DFT results

## monoclinic HfO2, Sr-Nb pair (Sr_Hf–Nb_Hf), charge 0, spin 1/2, about C1 symmetry, nucleus: Hf with 7 O at 2.03 to 2.28 Å, 3.89 Å from the atom with the most spin
PBEsol on HSE06 geometries results
remark: this charge is never the stable one
atomic spin population (Voronoi partitioning): 0.007 electrons

## diamond cubic Si (Fd-3m, #227), Te-C pair (Te_Si–C_Si), charge +1, spin 1/2, about C3v symmetry, nucleus: C with 3 Si at 1.92 Å, part of the defect and with the most spin
DD-PBE0 on HSE06 geometries results
remark: sensitive to the k-mesh
atomic spin population (Voronoi partitioning): 0.511 electrons

## 4H-SiC (P63mc), Ir on Si's site, 4H polytype, charge -2, spin 3/2, on the hexagonal site of Si, about C3v symmetry, nucleus: Ir with 4 C at 2.06 to 2.08 Å, part of the defect and with the most spin
r²SCAN on HSE06 geometries results
atomic spin population (Voronoi partitioning): 1.205 electrons

## HfZrO4 (Pc, #7), Sc-F pair (Sc_Hf–F_O), polar orthorhombic phase, Hf and Zr in alternate (001) planes, charge +1, spin 1/2, on the O site with 2 Hf and 1 Zr at a mean 2.11 Å, about C1 symmetry, nucleus: Sc with 6 O at 2.07 to 2.25 Å and 1 F at 2.15 Å, part of the defect, 2.25 Å from the atom with the most spin
DD-PBE0 on HSE06 geometries results
remark: a lower, rearranged state exists
atomic spin population (Voronoi partitioning): -0.008 electrons

## wurtzite AlN, Pd atom occupying an Al lattice site (Pd_Al), charge -2, spin 1/2, about Cs symmetry, nucleus: Pd with 4 N at 2.15 to 2.31 Å, part of the defect and with the most spin
DD-PBE0 on HSE06 geometries results
atomic spin population (Voronoi partitioning): 0.714 electrons

## baddeleyite (ZrO2), Ru atom occupying a Zr lattice site (Ru_Zr), charge +2, spin 1, about C1 symmetry, nucleus: Ru with 7 O at 1.84 to 2.15 Å, part of the defect and with the most spin
DD-PBE0 on HSE06 geometries results
remark: the ground state is unsure
atomic spin population (Voronoi partitioning): 1.346 electrons

## wurtzite GaN (P63mc), Be on Ga's site next to Mn on Ga's site, charge +1, spin 1, about Cs symmetry, nucleus: Mn with 4 N at 1.72 to 1.84 Å, part of the defect and with the most spin
r²SCAN on HSE06 geometries results
atomic spin population (Voronoi partitioning): 1.952 electrons